- CdAlInGeSbAs<sub>3</sub> (space group P1): GW (G₀W₀@HSE06) theoretical band gap E<sub>g</sub> 1.0 eV
- MgVO<sub>3</sub> (space group Cmcm): PBEsol+U theoretical band gap E<sub>g</sub> 2.6 eV
- RbTlGe<sub>2</sub>Cl<sub>6</sub> (space group R3): mTASK theoretical band gap E<sub>g</sub> 3.1 eV
- YTlSe<sub>2</sub> (space group R-3m): HISS theoretical band gap E<sub>g</sub> 1.9 eV